Calculations on the (010) surface of Cl2 Ni3 P2 (space group C2/m) (thickness t = 7.9 Å) with optB88-vdW (remark: doubtful: it includes the strain energy of another functional's geometry) yield an E_surf of 0.72 J/m^2.
Calculations on the (11-20) surface of lanthanum silver copper silicide (La2AgCuSi2) (space group P-6m2) (thickness t = 6.4 Å) with MACE-MPA-0 (machine-learned potential) yield an E_surf of 1.07 J/m^2.
With rVV10, we obtain for the (111) surface of CaF2-type CoSi2 (thickness t = 15.5 Å) (remark: doubtful: it includes the strain energy of another functional's geometry) an E_surf of 1.53 J/m^2.
Calculations on the (110) surface of titanium chromium nitride (TiCrN2) (space group P4/mmm) (thickness t = 8.3 Å) with DFT (PBEsol) yield an E_surf of 1.39 J/m^2.
With DFT (PBE), we obtain for the (11-20) surface of intermetallic PtHg2GaPb2 (space group R-3m) (thickness t = 4.7 Å) an E_surf of 0.33 J/m^2.
With PW91, we obtain for the (010) surface of Ge2 Se1 Sn1 Te2 (space group Cm) (thickness t = 10.4 Å) (remark: doubtful: it includes the strain energy of another functional's geometry) an E_surf of 0.25 J/m^2.
Calculations on the (110) surface of Hf1 Si1 Te4 (space group Cmc2_1) (thickness t = 7.6 Å) with PET-MAD-S 1.6 (machine-learned potential) yield an E_surf of 0.61 J/m^2.
With DFT (PBE), we obtain for the (100) surface of intermetallic Ni5Ag2 (space group C2/m) (thickness t = 15.3 Å) an E_surf of 1.57 J/m^2.
Calculations on the (100) surface of intermetallic RhCo (space group Pmmn) (thickness t = 7.8 Å) with optB88-vdW (remark: doubtful: it includes the strain energy of another functional's geometry) yield an E_surf of 2.80 J/m^2.
With DFT (PBE), we obtain for the (010) surface of S3 Sn2 Te1 (space group Imm2) (thickness t = 8.0 Å) an E_surf of 0.13 J/m^2.
Calculations on the (110) surface of intermetallic TiCo (space group Pm-3m) (thickness t = 4.1 Å) with DFT (PBEsol) (remark: doubtful) yield an E_surf of 1.96 J/m^2.
Calculations on the (110) surface of thorite (ThSiO4) (thickness t = 7.6 Å) with DFT-LDA (remark: doubtful: it includes the strain energy of another functional's geometry) yield an E_surf of 1.36 J/m^2.
With DFT (PBE), we obtain for the (11-20) surface of scandium gallium magnesium oxide (ScGaMgO4) (space group R3m) (thickness t = 5.0 Å) an E_surf of 1.21 J/m^2.
Calculations on the (100) surface of B2 Ga2 In1 P5 (space group I-4m2) (thickness t = 3.6 Å) with LAK (remark: doubtful: it includes the strain energy of another functional's geometry) yield an E_surf of 0.54 J/m^2.
With MACE-MPA-0 (machine-learned potential), we obtain for the (100) surface of HfTiGeSi3 (space group C2) (6.5 Å film) an E_surf of 1.55 J/m^2.
With DFT (PBEsol), we obtain for the (110) surface of gupeiite (Fe3Si) (thickness t = 5.9 Å) an E_surf of 2.59 J/m^2.